Within harmonic transition-state theory on RPBE//rev-vdW-DF2, the reaction MoO(OH)Cl₂* + H* → MoOCl₂* + H₂O* on the Mo(321) surface (remark: only an estimate, as no saddle converged; further bonds break past the saddle) is found to have a log10 of the forward rate constant in s⁻¹ (200 °C, per site at unit coverages) of -6.0, a log10 of the forward rate constant in s⁻¹ (300 °C, per site at unit coverages) of -2.4, a log10 of the forward rate constant in s⁻¹ (400 °C, per site at unit coverages) of 0.1 and a log10 of the backward rate constant in s⁻¹ (300 °C, per site at unit coverages) of 7.7.
the reaction Ru(EtCp)(dmpd)* → Ru(EtCp)* + dmpd* on Ru(0001) precovered with 10.1 H per nm² (1.59 nm² cell, dmpd: 2,4-dimethylpentadienyl) was studied in harmonic transition-state theory on optB88-vdW//rev-vdW-DF2 (remark: the same calculation in rev-vdW-DF2 missed its lab check on clean surfaces' barriers; the search may have missed a lower arrangement of the layer; only an estimate, as no saddle converged; may be too fast, as any rise to the separated fragments isn't counted; further bonds break past the saddle), where its log10 of the forward rate constant in s⁻¹ (200 °C) equals 5.6, its log10 of the forward rate constant in s⁻¹ (300 °C) equals 6.9 and its log10 of the forward rate constant in s⁻¹ (400 °C) equals 7.9.
Within harmonic transition-state theory on r²SCAN+rVV10//rev-vdW-DF2, the reaction CHCHCCCHCHC* → CCHCHC* + CHCHC* on Ir(211) (remark: the same calculation in rev-vdW-DF2 missed its lab check on barriers) is found to have a log10 of the forward rate constant in s⁻¹ (200 °C) of 0.3, a log10 of the forward rate constant in s⁻¹ (300 °C) of 2.6, a log10 of the forward rate constant in s⁻¹ (400 °C) of 4.2 and a log10 of the backward rate constant in s⁻¹ (300 °C, per site at unit coverages) of -5.3.
Within harmonic transition-state theory on optB88-vdW//rev-vdW-DF2, the reaction Rh(CH2CHCHCH)(Cp)* → Rh(Cp)* + CH2CHCHCH* on Rh(111) (remark: the same calculation in rev-vdW-DF2 missed its lab check on barriers) is found to have a log10 of the forward rate constant in s⁻¹ (200 °C) of 11.1, a log10 of the forward rate constant in s⁻¹ (300 °C) of 11.4, a log10 of the forward rate constant in s⁻¹ (400 °C) of 11.6 and a log10 of the backward rate constant in s⁻¹ (300 °C, per site at unit coverages) of 10.9.